Co5Ge2Si3 in P4/mmm, +2.25% biaxial strain in the (001) plane by PBE -> density of electronic states g(E) within roughly 0.2 eV on either side of the Fermi level 0.778 states/eV per atom, spin polarization P close to the Fermi level -26.44 %, largest local spin magnetic moment μ$_{spin}$ 0.623 μ_B
B$_{4}$N$_{3}$As in Imm2 by LDA -> density of electronic states g(E) within roughly 0.2 eV on either side of the Fermi level 0.050 states/eV per atom
AlB2-type VB2 in P6/mmm, -3% biaxial strain in the (0001) plane, other dimensions held by PBEsol -> density of electronic states g(E) within roughly 0.2 eV on either side of the Fermi level 0.381 states/eV per atom, Fermi velocity averaged over the Fermi surface 5.235 10⁵ m/s, elastic strain energy 38.19 meV per atom, average in-plane normal stress (+ tensile, − compressive) -28.55 GPa
Rh2InGe3 in Fmm2 by WC -> density of electronic states g(E) within roughly 0.2 eV on either side of the Fermi level 0.455 states/eV per atom
CsCl-type silver(I) fluoride by WC (remark: doubtful) -> density of electronic states g(E) within roughly 0.2 eV on either side of the Fermi level 0.153 states/eV per atom
MnNbP$_{2}$ in P$\bar{3}$m1 by vdW-DF-cx -> density of electronic states g(E) within roughly 0.2 eV on either side of the Fermi level 0.582 states/eV per atom, Fermi velocity averaged over the Fermi surface 2.996 10⁵ m/s, spin polarization P close to the Fermi level -10.16 %, largest local spin magnetic moment μ$_{spin}$ 1.957 μ_B
Au$_{4}$PbGeP$_{4}$ in Amm2 by PBE -> density of electronic states g(E) within roughly 0.2 eV on either side of the Fermi level 0.334 states/eV per atom
CoAg3 in Pmm2, -3% uniaxial strain along [100] by PBEsol -> density of electronic states g(E) within roughly 0.2 eV on either side of the Fermi level 0.942 states/eV per atom, spin polarization P close to the Fermi level -66.64 %, largest local spin magnetic moment μ$_{spin}$ 1.720 μ_B, elastic strain energy 8.050 meV per atom, axial stress under uniaxial loading (tensile positive) -6.227 GPa